Calculated properties

We ran DFT-r2SCAN on rhombohedral LiTbS₂ (space group R3̄m) and found that its magnitude of CQ(S) is 0.492 MHz and its highest S NQR frequency is 0.246 MHz. We ran DFT-r2SCAN on CaCu3Zn2 (space group Cmcm) and found that its magnitude of CQ(Zn) is 8.23 MHz and its highest Zn NQR frequency is 2.43 MHz. When orthorhombic TiIn (space group Pmma) is calculated with DFT-r2SCAN, the magnitude of CQ(In) is 94.9 MHz and the highest In NQR frequency is 15.3 MHz. We ran r2SCAN+rVV10 on monoclinic C₆H₁₂N₂O₆P₂Zn₂ (space group P2₁/c) and found that its magnitude of CQ(Zn) is 15.0 MHz, its highest Zn NQR frequency is 4.17 MHz, its phosphorus electric field gradient (Vzz) is -0.85 ×10²¹ V/m² and its asymmetry parameter η of the P EFG tensor is 0.49. We ran r2SCAN+rVV10 on rhombohedral Cs₃Ce₃ThTe₈ (space group R3̄m) and found that its magnitude of CQ(Th) is 373 MHz and its highest Th NQR frequency is 112 MHz. We ran DFT-r2SCAN on orthorhombic CaAu₄Zn (space group Cmcm) and found that its magnitude of CQ(Zn) is 10.0 MHz and its highest Zn NQR frequency is 2.98 MHz. When rhombohedral Ba₂Au₁₅In₂ (space group R3̄m) is calculated with DFT-r2SCAN, the magnitude of CQ(In) is 198 MHz and the highest In NQR frequency is 33.0 MHz. We ran DFT-r2SCAN on orthorhombic MgNi₂Ga₃ (space group Cmcm) and found that its magnitude of CQ(Ni) is 7.26 MHz and its highest Ni NQR frequency is 3.90 MHz. We ran r2SCAN+U on CsInUBr6 (space group P-31c) and found that its magnitude of CQ(In) is 27.4 MHz, its highest In NQR frequency is 4.57 MHz, its bromine electric field gradient (Vzz) is 8.52 ×10²¹ V/m², its asymmetry parameter η of the Br EFG tensor is 0.74, its magnitude of CQ(Br) is 63.6 MHz and its highest Br NQR frequency is 34.6 MHz. When tetragonal CsK₂TeF (space group P4/mmm) is calculated with r2SCAN+rVV10, the magnitude of CQ(K) is 2.49 MHz, the highest K NQR frequency is 1.24 MHz, the tellurium electric field gradient (Vzz) is 11.5 ×10²¹ V/m², the asymmetry parameter η of the Te EFG tensor is 0.00, the fluorine electric field gradient (Vzz) is -2.52 ×10²¹ V/m² and the asymmetry parameter η of the F EFG tensor is 0.00. We ran DFT-r2SCAN on rhombohedral Sr₃ZnRhO₆ (space group R3̄c) and found that its magnitude of CQ(O) is 3.95 MHz and its highest O NQR frequency is 1.13 MHz. We ran DFT-r2SCAN on monoclinic KNaCdO₂ (space group C2/m) and found that its magnitude of CQ(Na) is 2.93 MHz, its highest Na NQR frequency is 1.53 MHz, its cadmium electric field gradient (Vzz) is 31.3 ×10²¹ V/m² and its asymmetry parameter η of the Cd EFG tensor is 0.32. When GdNiBC (space group P4/nmm) is calculated with DFT-r2SCAN, the magnitude of CQ(Ni) is 11.0 MHz, the highest Ni NQR frequency is 5.49 MHz, the boron electric field gradient (Vzz) is -1.62 ×10²¹ V/m², the asymmetry parameter η of the B EFG tensor is 0.00, the magnitude of CQ(B) is 1.59 MHz and the highest B NQR frequency is 0.796 MHz. We ran DFT-r2SCAN on rhombohedral CaPd₄Zn₂Ga (space group R3̄m) and found that its magnitude of CQ(Zn) is 14.3 MHz, its highest Zn NQR frequency is 4.30 MHz, its gallium electric field gradient (Vzz) is -2.71 ×10²¹ V/m², its asymmetry parameter η of the Ga EFG tensor is 0.00, its magnitude of CQ(Ga) is 11.2 MHz and its highest Ga NQR frequency is 5.60 MHz. When monoclinic La₆Ge₂SbSe₃ (space group C2/m) is calculated with r2SCAN+rVV10, the magnitude of CQ(Sb) is 31.2 MHz and the highest Sb NQR frequency is 8.78 MHz. We ran DFT-r2SCAN on V2Re (space group I4/mmm) and found that its magnitude of CQ(Re) is 108 MHz and its highest Re NQR frequency is 32.5 MHz. When orthorhombic Mg₂Ir₂B (space group Immm) is calculated with DFT-r2SCAN, the magnitude of CQ(B) is 2.44 MHz and the highest B NQR frequency is 1.23 MHz. We ran DFT-r2SCAN on monoclinic MgMnGa (space group P2₁/m) and found that its magnitude of CQ(Mn) is 18.4 MHz, its highest Mn NQR frequency is 5.24 MHz, its gallium electric field gradient (Vzz) is 8.91 ×10²¹ V/m², its asymmetry parameter η of the Ga EFG tensor is 0.19, its magnitude of CQ(Ga) is 36.8 MHz and its highest Ga NQR frequency is 18.5 MHz. When SrScSi4 (space group Pbam) is calculated with DFT-r2SCAN, the magnitude of CQ(Sc) is 4.33 MHz and the highest Sc NQR frequency is 0.927 MHz. When Ca2Ir4Ga3Ge (space group P-4m2) is calculated with DFT-r2SCAN, the magnitude of CQ(Ge) is 8.98 MHz and the highest Ge NQR frequency is 1.50 MHz. When tetragonal Hf₂MnIr (space group P4/mmm) is calculated with DFT-r2SCAN, the magnitude of CQ(Mn) is 26.7 MHz and the highest Mn NQR frequency is 8.02 MHz. When Mg3IrPt2In3 (space group P-62m) is calculated with DFT-r2SCAN, the magnitude of CQ(In) is 207 MHz and the highest In NQR frequency is 34.2 MHz. When rhombohedral Na₃Sc₃SnO₈ (space group R3̄m) is calculated with DFT-r2SCAN, the magnitude of CQ(Sc) is 17.2 MHz, the highest Sc NQR frequency is 3.68 MHz, the tin electric field gradient (Vzz) is 5.05 ×10²¹ V/m² and the asymmetry parameter η of the Sn EFG tensor is 0.00. When orthorhombic CaBiCrO₅ (space group Pbca) is calculated with r2SCAN+U, the magnitude of CQ(Bi) is 617 MHz, the highest Bi NQR frequency is 102 MHz, the chromium electric field gradient (Vzz) is 7.36 ×10²¹ V/m², the asymmetry parameter η of the Cr EFG tensor is 0.76, the magnitude of CQ(Cr) is 26.7 MHz and the highest Cr NQR frequency is 14.6 MHz.